With r²SCAN, we obtain for a (201)-oriented CaErIr2 surface [#123] a work function Φ of 2.69 eV.

With r²SCAN+rVV10 with HSE06 band edges, we obtain for the Ti(0001)/Sr-ended SrHfO3(010) interface an n-type Schottky barrier height of 1.15 eV.

Calculations on the GaP(100)/CaGeN2(001) interface with r²SCAN+rVV10 yield a work of separation of 3.15 J/m^2, a shortest interatomic distance across the interface of 1.99 angstrom and a dipole-induced potential shift at the interface of 2.54 eV.

Calculations on Sr3Cd2Sb2F4 [#139] with r²SCAN+rVV10 yield an atomic volume of 21.3 Å³ per atom.